formula; space group; case; functional; remark; energy of formation [eV]
ordered Hf0.125Ti0.875Si; No. 6; neutral vacant Ti site (Va_Ti) (site 1 of 7), relative to the pure elements, supercell of 32 atoms; PBE; doubtful: it includes the strain energy of another functional's geometry; 3.38
N5Sc4Y; No. 71; neutral Y-on-Sc antisite (Y_Sc) (site 1 of 2), relative to the pure elements, supercell of 30 atoms; LDA; doubtful: it includes the strain energy of another functional's geometry; 0.30
Zr3PtS4Te4; Pm; neutral Pt-on-Zr antisite (site 1 of 3), 24-atom cell, from the pure elements; PET-OMat-S (machine-learned potential); doubtful: it includes the strain energy of another functional's geometry; 3.12
Al6AsP5; No. 25; neutral vacant P site (Va_P) (site 2 of 3), relative to the pure elements, supercell of 24 atoms; PBE; -; 4.12
Al3B5N8; No. 8; neutral vacant B site (Va_B) (site 4 of 5), relative to the pure elements, supercell of 32 atoms; LDA; doubtful: it includes the strain energy of another functional's geometry; 7.40
SiO2; P1; neutral O vacancy (site 4 of 8), 24-atom cell, Si-rich; r²SCAN; doubtful: it includes the strain energy of another functional's geometry; 1.62
Na6AsPSe8; P-4; neutral Na vacancy (site 3 of 4), 32-atom cell, from the pure elements; PET-OMat-S (machine-learned potential); -; 2.36
CHf5N4; No. 87; neutral vacant Hf site (Va_Hf) (next to 2 C and 4 N), relative to the pure elements, supercell of 30 atoms; PBE; -; 3.14